Q: What does r²SCAN+rVV10 give for the band of the O-H stretch of weakly hydrogen-bonded OH bonded to B (one mode per cell) at the reacting site before the step B-O-H* + Hf(NMe2)4 → B-O-Hf(NMe2)3* + HNMe2 (earlier: BCl3 binds at O-H and loses Cl as HCl, then H2O replaces the grafted group's Cl with OH, releasing HCl (twice)) on α-cristobalite SiO₂(101) with a single-silanol density of 4.9 nm⁻² (1.6 nm² cell)?
A: The average length of the bonds undergoing the stretching vibration is 0.967 Å, the axial component of the bond's Cartesian interatomic force constant is 47.1 eV/Å² and the H-bond length d(H···O) is 2.39 Å.